Simulation summary

According to r2SCAN+rVV10, lone hafnium atom on a free-standing one-layer 1T-PtS2 membrane with one missing S atom in the top face (at the energy maximum along the penetration reaction coordinate) has a height above the sheet's mid-plane of -2.25 Å, a Bader charge of Hf of 1.72 e, a Hirshfeld moment of Hf of 0.47 μB, a net spin moment of 2 μB, a shortest Hf-S distance of 2.33 Å and a shortest Hf-Pt distance of 2.93 Å.
According to RPBE//rev-vdW-DF2, Ti(CH3CH(CH3)O)2 adsorbed on Si-terminated C54-TiSi2(111) (remark: the same calculation in rev-vdW-DF2 missed its lab check) has a formation energy (against Ti(s), CH4(g), H2O(g) and H2(g)) of 3.02 eV.
At the CCSD(T)//ωB97X-D3(BJ) level, the gas-phase dissociative electron attachment e⁻ + PH2Me → PHMe + H⁻ (remark: not checked against measurements) shows a thermochemical threshold energy at 0 K of 2.70 eV.
At the DFT-LDA level, vacancy-compensated In-doped Pca2₁ ZrO2, In on 6.25% of cation sites and vacancies on 1.56% of O sites ((001) film, -2% biaxial strain, one Zr30In2O63 SQS) (remark: not checked against measurements) shows a lattice constant a of 5.108 Å, a lattice constant b of 4.924 Å and a lattice constant c of 5.124 Å.
According to harmonic transition-state theory on optB88-vdW//rev-vdW-DF2, the reaction NH3* → NH2* + H* on Ru(0001) precovered with 11.8 O per nm² (1.02 nm² cell) (remark: the same calculation in rev-vdW-DF2 missed its lab check on clean surfaces' barriers) has a log10 of the forward rate constant in s⁻¹ (200 °C) of -5.6, a log10 of the forward rate constant in s⁻¹ (300 °C) of -2.3, a log10 of the forward rate constant in s⁻¹ (400 °C) of 0.1 and a log10 of the backward rate constant in s⁻¹ (300 °C, per site at unit coverages) of 9.6.
At the transition-state theory on PBEsol with r2SCAN+rVV10's prefactor level, a single Ni adatom on Mo(110) (remark: the same calculation in r2SCAN+rVV10 missed its lab check on barriers) shows a rate per path of hopping in the easiest direction (25 °C) of 47000 s⁻¹, a rate per path of hopping in the easiest direction (100 °C) of 1.5e+06 s⁻¹, a rate per path of hopping in the easiest direction (250 °C) of 7.8e+07 s⁻¹ and a rate per path of hopping in the easiest direction (400 °C) of 6.9e+08 s⁻¹.
At the rev-vdW-DF2//r2SCAN+rVV10 level, the reaction Ru(EtCp)2 → C14H17Ru* + H* (by C-H scission, on the surface's metal atoms; Ru(EtCp)2 = bis(ethylcyclopentadienyl)ruthenium) at a full inhibitor layer of methanethiol (bound by MeSH → CH3S* + ½ H2; 6.2 per nm²), less one molecule per cell, on pristine (100) surface of TiN (supercell area of 1.78 nm²) (remark: not checked against measurements) shows a reaction energy (from the separated reactants to the adsorbed products) of 1.64 eV.
At the scalar-relativistic MP2 level, an isolated pair of neutral Ca and Sr atoms (lowest electronic state found, classical scattering by the repulsive part of the potential, by centre-of-mass energy) (remark: not checked against measurements) shows a momentum-transfer cross section (at 100 eV) of 4.49 Å², a momentum-transfer cross section (at 300 eV) of 2.58 Å² and a momentum-transfer cross section (at 1000 eV) of 1.26 Å².